Calculated properties

tetragonal SnAl4Cd2GeAs8 in P-42m, tetragonal | r²SCAN+rVV10 | formation energy from the elements -0.37 eV/atom
Sc2Fe3Si3 in Im-3m | r2SCAN | volume 15.5 A^3/atom
hexagonal AlIn5Nb in P-62m, hexagonal | r2SCAN | net magnetic moment μ 0.00 μB per atom
Ba2Sb2Te5 in Pnnm | r²SCAN+rVV10 | net magnetic moment μ 0.00 μB per atom
MnFe2Pd in Immm | r2SCAN | rigidity modulus 70 GPa | Young's modulus (Y) 183 GPa
trigonal VCa5P4 in P3m1, trigonal | r2SCAN | max. atomic moment 2.11 μB | Js 0.00 T
LuCu3O4 in Pm-3n | r²SCAN+U | volume 10.8 A^3/atom
monoclinic Fe2V2C3 in C2/m, monoclinic, double counting: fixed, bands: r2scan, kelvin: 600 | r²SCAN+DMFT at 600 K with a fixed double counting, paramagnetic | band gap of the paramagnetic state from DMFT 0.0 eV | DMFT quasiparticle mass enhancement m*/mb 1.44 | coefficient of the T-linear electronic heat capacity per formula unit in DMFT 19.7 mJ/(mol K²) | largest screened local moment along one axis from paramagnetic DMFT 0.45 μB | largest DMFT instantaneous on-site magnetic moment (z component) 1.81 μB
triclinic Na3Si2NH4F20 in P1, triclinic | r2SCAN | formation energy from the elements -2.31 eV/atom
monoclinic AlGa2Ho4Si2 in C2/m, monoclinic | r2SCAN | volume 21.3 A^3/atom
(011) triclinic Sn2YbPb3S8 surface in P1, triclinic | r²SCAN+rVV10 | specific surface energy 0.40 J/m²
tetragonal In2ZnSiN4 in I-4, tetragonal | r2SCAN | ρ_calc 6.22 g/cm3 | E_compound − E_competing phases 53 meV per atom | cohesive energy (E_coh) 4.24 eV/atom
monoclinic Fe3LaO6 in C2, monoclinic | r2SCAN | magnetization allowing for noncollinear spins 0.00 T | energy of the FM state above the lowest magnetic order (collinear or noncollinear) 274 meV per magnetic atom
Fe2VO5 in P-1 | r²SCAN+U | volume 12.3 A^3/atom
trigonal Tc2Fe2Mg2O9 in P-3c1, trigonal | r2SCAN | ρ_calc 5.34 g/cm3 | E_compound − E_competing phases 13 meV per atom | cohesive energy (E_coh) 5.41 eV/atom
tetragonal Al2Mo2Ti3Sc in P-4m2, tetragonal | PBEsol | formation energy from the elements -0.25 eV/atom